hexagonal NaCdP [#187] | LDA | lowest optical phonon frequency at Γ (imaginary shown as negative): 52.44 1/cm
tetragonal NaBaSeF [#129] | PBEsol (remark: without LO-TO splitting) | highest phonon wavenumber at q = 0 (without LO–TO splitting): 286 1/cm
monoclinic LaAuSe2 [#12], biaxially strained by -1% in the (001) plane | optB86b-vdW | computed direct gap E_g,dir: 1.109 eV
rhombohedral Ga6Si5 [#167] | r2SCAN | heat of formation: 0.1 eV per atom
RbSc2Cl7 [Cmmm], +1.5% biaxial strain in the (001) plane | r2SCAN | elastic strain energy: 3.587 meV per atom | direction-averaged in-plane stress σ_ip (positive for tension): 1.401 GPa
triclinic In2Si2S3O3 [#1], -2% strain applied along the [001] axis | PET-MAD-S 1.6 (machine-learned potential) | cell volume per atom: 17 Å³/atom
rhombohedral Ba2AgAs [#166] | PBEsol | computed direct gap E_g,dir: 0.672 eV
tetragonal Cd2HgS3 [#115] | HSE06 | computed E_gap: 1.5 eV
orthorhombic Ru3Sn2Si [#65] | PBEsol | electronic DOS in a window of about ±0.2 eV centered on the Fermi energy: 0.329 states/eV per atom | G_H: 62.24 GPa | E_VRH: 169.8 GPa | Poisson's ratio (Voigt–Reuss–Hill average): 0.364 | aggregate compressional wave velocity V_P: 5.283 km/s | shear sound speed (polycrystalline): 2.441 km/s
Gd2BiO2 [I4/mmm], +2% biaxial strain in the (001) plane, other dimensions held | PBEsol | mean nearest-neighbour (NN) spacing: 2.529 Å | shortest Gd–neighbor distance in the first coordination shell: 2.262 Å | maximum first-shell bond length around gadolinium: 2.262 Å
orthorhombic MgCr2O5 [#63] | r²SCAN+rVV10 | electronic DOS in a window of about ±0.4 eV centered on the Fermi energy: 0.263 states/eV per atom | spin polarization near E_F: 100 % | maximum spin magnetic moment on a single atom: 1.682 μ_B
LaLuCu2O2Se2 [P4mm], -2.4% uniaxial strain along [100], other dimensions held | r2SCAN | elastic strain energy: 5.689 meV per atom | tension-positive uniaxial stress: -4.558 GPa
trigonal PtNiCuAl3 [#156], under uniaxial strain of +2.4% in the [1-100] direction, other dimensions fixed | PBEsol (remark: doubtful) | elastic strain energy: 5.862 meV per atom
hexagonal FeIn [#191] | PBEsol | computed E_gap: 0.0 eV
trigonal MoVS2Se2 [#156] | rVV10 (remark: without LO-TO splitting) | highest phonon wavenumber at q = 0 (without LO–TO splitting): 405 1/cm
orthorhombic Cd2SeS [#65] | GAM | highest zone-center phonon frequency of the computed cell: 264.4 1/cm | energy of mixing ΔE_mix (reference states: CdS and CdSe, both in space group P42/mnm): 5.309 meV per atom
trigonal La3LuO6 [#156], +3.6% strain applied along the [0001] axis | r2SCAN | a: 3.821 Å | unit-cell parameter c: 12.49 Å | crystal density: 7.233 g cm⁻³ | mean nearest-neighbour (NN) spacing: 2.356 Å | shortest Lu–neighbor distance in the first coordination shell: 2.186 Å | maximum first-shell bond length around lutetium: 2.247 Å
CuAu-ordered copper aluminum disulfide | r2SCAN | a: 3.707 Å | unit-cell parameter c: 5.322 Å | crystal density: 3.512 g cm⁻³ | mean nearest-neighbour (NN) spacing: 2.276 Å | shortest Cu–neighbor distance in the first coordination shell: 2.292 Å | maximum first-shell bond length around copper: 2.292 Å [experiment: CuAlS2 (chalcopyrite, I-42d): density = 3.47 g/cm³]
cubic Sr2LuPO6 [#225], initial structure: R-3 | PBEsol | total (electronic + ionic) dielectric constant: 21
monoclinic InB3N4 [#8] | AM05 | computed direct gap E_g,dir: 0.602 eV
monoclinic Mg6S5Te [#8] | PBEsol | compression modulus: 52 GPa
cubic Bi3GaO [#221] | HSE06 | cell volume per atom: 24 Å³/atom
LiAuMoO4 [I-4] | BEEF-vdW | cell volume per atom: 17 Å³/atom
half-Heusler LuNiSb, at 8 GPa | LDA | computed direct gap E_g,dir: 1.447 eV
hexagonal Ti2AlO [#194] | WC | electronic DOS in a window of about ±0.2 eV centered on the Fermi energy: 0.666 states/eV per atom
rhombohedral ScTaC2 [#166] | PET-OMat-S (machine-learned potential) | G_H: 171.9 GPa | E_VRH: 413.2 GPa | c11: 471.2 GPa | c12: 113.7 GPa | c13: 120.6 GPa | c33: 426.8 GPa
orthorhombic V3Cu [#65], at 5 GPa | HSEsol | computed E_gap: 0.0 eV
tetragonal SrGaAlS4 [#125] | PET-OMAD-S (machine-learned potential) (remark: without LO-TO splitting) | highest phonon wavenumber at q = 0 (without LO–TO splitting): 473 1/cm
cubic MgScZnSn [#216] | PET-OMAD-S (machine-learned potential) | lowest optical phonon frequency at Γ (imaginary shown as negative): 115.5 1/cm
ZrSn3O8 [I-42m] | PBEsol | cell volume per atom: 11 Å³/atom
cubic La6LuScO2 [#225], biaxially strained by -1% in the (001) plane | MACE-MPA-0 (machine-learned potential) | elastic strain energy: 1.372 meV per atom | direction-averaged in-plane stress σ_ip (positive for tension): -0.814 GPa
tetragonal Zr2TiRh [#123] | HSE06 | heat of formation: -0.5 eV per atom